Simulation summary

Calculations on Te_Si (site 1 of 3) in moissanite-6H (SiC) (1/24 substitution) with DFT (r2SCAN) (remark: doubtful) yield a total spin moment per cell of 0.375 Bohr magnetons and a maximum site-projected spin moment of 0.039 Bohr magnetons. With LAK, we obtain for Cu_Zn (site 1 of 3) in monoclinic MgZn5O6 (P2) (1/10 substitution) a total spin moment per cell of 1 Bohr magnetons and a maximum site-projected spin moment of 0.693 Bohr magnetons. With DFT-LDA, we obtain for Ni substituting for In in wurtzite InP (P63mc) (1 in 18) (remark: doubtful) a total spin moment per cell of 1 Bohr magnetons and a maximum site-projected spin moment of 0.441 Bohr magnetons. With optPBE-vdW, we obtain for As_In^0 (site 7 of 7) in monoclinic In7GaAsSb7 (Cm) (48-site supercell) (remark: doubtful) a total spin moment per cell of 0.445 Bohr magnetons and a maximum site-projected spin moment of 0.044 Bohr magnetons. Calculations on a neutral P vacancy (site 3 of 3) in Ga4P3Sb (P3m1) (32-atom cell) with PBE0 (remark: doubtful) yield a total spin moment per cell of 0.499 Bohr magnetons and a maximum site-projected spin moment of 0.095 Bohr magnetons. With r²SCAN+D3(BJ)-ATM, we obtain for S_P in rhombohedral Ba2AuP (R3m) (1/7 substitution) (remark: doubtful) a total spin moment per cell of 0.242 Bohr magnetons and a maximum site-projected spin moment of 0.010 Bohr magnetons. With DFT (r2SCAN), we obtain for Cl_F (6-fold site) in tetragonal Cs2RbTiF6 (I4/m) (1/18 substitution) a total spin moment per cell of 3 Bohr magnetons and a maximum site-projected spin moment of 0.801 Bohr magnetons. Calculations on a neutral F interstitial in Y2SiMoO8 (C2) (24-atom cell) with WC yield a total spin moment per cell of 1 Bohr magnetons and a maximum site-projected spin moment of 0.216 Bohr magnetons. Calculations on Hf_U in orthorhombic UWB4 (Cmmm) (1/4 substitution) with DFT (r2SCAN) (remark: doubtful) yield a total spin moment per cell of 5.129 Bohr magnetons. With rVV10, we obtain for a vanadium substitutional on platinum in trigonal Zr2PtS6 (P-3m1) (1/4 substitution) a total spin moment per cell of 1 Bohr magnetons and a maximum site-projected spin moment of 1.121 Bohr magnetons. With N12, we obtain for Sb substituting for Ni in NiC4N6 (P42/mnm) (1 in 4) a total spin moment per cell of 5 Bohr magnetons and a maximum site-projected spin moment of 1.454 Bohr magnetons. With DFT (r2SCAN), we obtain for Ba substituting for Cs (5-fold site) in Cs3MnO3 (P1) (1 in 12) a total spin moment per cell of 1 Bohr magnetons and a maximum site-projected spin moment of 3.224 Bohr magnetons. With r²SCAN+D3(BJ), we obtain for V_O^0 (site 3 of 7) in monoclinic Rb2Ti6O13 (C2/m) (42-site supercell) a total spin moment per cell of 2 Bohr magnetons and a maximum site-projected spin moment of 0.347 Bohr magnetons. With optPBE-vdW, we obtain for a neutral Sn vacancy (4-fold site) in MgZnSnO4 (Cm) (28-atom cell) a total spin moment per cell of 4 Bohr magnetons and a maximum site-projected spin moment of 0.538 Bohr magnetons. Calculations on Sb_Se (next to 2 Ba, 1 Ca and 3 Sr) in monoclinic BaSr2CaSe4 (P2/m) (1/16 substitution) with hybrid DFT (HSE06) yield a total spin moment per cell of 1 Bohr magnetons and a maximum site-projected spin moment of 0.526 Bohr magnetons. With DFT-LDA, we obtain for Ga_Mo (site 2 of 2) in monoclinic Zn3Mo2O9 (P21/m) (1/4 substitution) (remark: doubtful: the moment doesn't fit the electron count, so bands are partly filled on this k-mesh) a total spin moment per cell of 2.851 Bohr magnetons and a maximum site-projected spin moment of 0.557 Bohr magnetons. With DFT-LDA, we obtain for S_As in orthorhombic Al2PAs (Pca21) (1/8 substitution) a total spin moment per cell of 0.926 Bohr magnetons and a maximum site-projected spin moment of 0.283 Bohr magnetons. With DFT-LDA, we obtain for Mo_Cu in fcc Cu (1/27 substitution) (remark: doubtful) a total spin moment per cell of 0.003 Bohr magnetons. Calculations on Sn substituting for P in BaThP2O8 (C2/c) (1 in 8) with DFT (r2SCAN) yield a total spin moment per cell of 1 Bohr magnetons and a maximum site-projected spin moment of 0.710 Bohr magnetons. With TM, we obtain for Cl_O (site 1 of 3) in monoclinic La2HfO5 (C2/c) (2.5% Cl substitution) a total spin moment per cell of 1 Bohr magnetons and a maximum site-projected spin moment of 0.099 Bohr magnetons. Calculations on C_N (next to 3 Cr and 3 Ti) in rhombohedral CrTi2ZrN4 (R3m) (1/16 substitution) with HSEsol yield a total spin moment per cell of 8.154 Bohr magnetons and a maximum site-projected spin moment of 2.417 Bohr magnetons. With BEEF-vdW, we obtain for Mn_Cu (site 1 of 2) in beta-Cu3V2O8 (1/6 substitution) (remark: not the ground state) a total spin moment per cell of 7.998 Bohr magnetons and a maximum site-projected spin moment of 3.589 Bohr magnetons. Calculations on Nb_Cr in monoclinic Cr2Ag2SbS6 (C2/m) (1/6 substitution) with TASK yield a total spin moment per cell of 13.99 Bohr magnetons and a maximum site-projected spin moment of 3.260 Bohr magnetons. Calculations on Mn_Si in hexagonal diamond Si (P63/mmc) (1/72 substitution) with r²SCAN+rVV10 yield a total spin moment per cell of 3.067 Bohr magnetons and a maximum site-projected spin moment of 3.493 Bohr magnetons. Calculations on V_N^0 in monoclinic MnN2Cl2 (C2/m) (35-site supercell) with DFT (r2SCAN) (remark: not the ground state) yield a total spin moment per cell of 38 Bohr magnetons and a maximum site-projected spin moment of 4.575 Bohr magnetons. Calculations on V_Zn^0 (site 2 of 3) in trigonal Zn6Se5Te (P31m) (36-site supercell) with DFT (r2SCAN) yield a total spin moment per cell of 0.036 Bohr magnetons and a maximum site-projected spin moment of 0.019 Bohr magnetons. With r²SCAN+D4, we obtain for V_P^0 (site 2 of 5) in orthorhombic In3Ga5P8 (Amm2) (32-site supercell) a total spin moment per cell of 0.934 Bohr magnetons and a maximum site-projected spin moment of 0.098 Bohr magnetons. Calculations on V_O^0 in monoclinic Sr6Sn2O (P21/c) (36-site supercell) with HISS (remark: doubtful: the k-mesh, or the interpolation on it, may be too coarse) yield a total spin moment per cell of 2 Bohr magnetons and a maximum site-projected spin moment of 0.087 Bohr magnetons. Calculations on a vanadium substitutional on titanium (site 6 of 6) in trigonal Ti2CN (P3m1) (1/24 substitution) with DFT (r2SCAN) (remark: doubtful) yield a total spin moment per cell of 1.821 Bohr magnetons. Calculations on La_Ba^0 in triclinic Ba2LaRuO6 (P-1) (30-site supercell) with DFT (r2SCAN) (remark: not the ground state) yield a total spin moment per cell of 8 Bohr magnetons and a maximum site-projected spin moment of 1.665 Bohr magnetons. With DFT-LDA, we obtain for Sb_Sn in rhombohedral K2SrSnBr6 (R3) (1/4 substitution) a total spin moment per cell of 1 Bohr magnetons and a maximum site-projected spin moment of 0.679 Bohr magnetons. With DFT (r2SCAN), we obtain for Hf_Cu in tetragonal BaCu2O2 (I41/amd) (1/12 substitution) (remark: doubtful) a total spin moment per cell of 0.408 Bohr magnetons and a maximum site-projected spin moment of 0.100 Bohr magnetons.